Simulation summary

r2SCAN shifted to the HSE06 gap predicts that cubic La3Cu3As4 [I-43d, No. 220] has a direct absorption at 589 nm of 45 per μm and an efficiency of an ideal solar cell 0.5 μm thick by direct absorption of 25.7 %.
HSE06 gives Na2Li2PdO4 [C2/m] a computed band gap of 2.6 eV.
r2SCAN gives PrPt4B [P6/mmm] a unscreened plasma energy of free electrons of 4.00 eV, a least unscreened plasma energy over polarisations of 2.89 eV, a lowest plasmon of 12.24 eV, a plasmonic quality −ε1/ε2 at 633 nm of 0.16, a sunlight absorbed by an opaque piece of 39 % and a daylight through a 10 nm film of 20 %.
r2SCAN gives monoclinic Cu2AlSe3 [Cc, No. 9] an electrons per atom (filled shells, Cu 3d) of 9.7, a band centre from the Fermi level (filled shells, Cu 3d) of -2.12 eV, an electrons per atom (filled shells, Al 3p) of 1.7, an electrons per atom (filled shells, Se 4p) of 4.7 and a band centre from the Fermi level (filled shells, Se 4p) of -3.43 eV.
r2SCAN predicts that hexagonal CaRh2Zn3 [P6/mmm, No. 191] (remark: metallic, and in good metals electrons carry most of the heat) has a bulk over shear modulus of 2.44, a longitudinal sound speed of 4.83 km/s, a transverse sound speed of 2.49 km/s, a mean sound speed of 2.79 km/s, a Debye temperature of 324 K and a minimum lattice thermal conductivity of 0.83 W/(m K).
r2SCAN gives monoclinic La8IrPt2C [P2/m, No. 10] a resistivity times mean free path along worst axis of 44.1 ×10⁻¹⁶ Ω m².
r2SCAN + SOC predicts that In2GeF6 [P-3m1] has a valence spin splitting of 0.00 meV, a valence spin splitting coefficient α of 0.00 eV Å, a conduction spin splitting of 0.00 meV and a conduction spin splitting coefficient α of 0.00 eV Å.
r2SCAN+rVV10 predicts that MnGaAlSe4 [I-4] has a mean electron effective mass of 1.40 electron masses.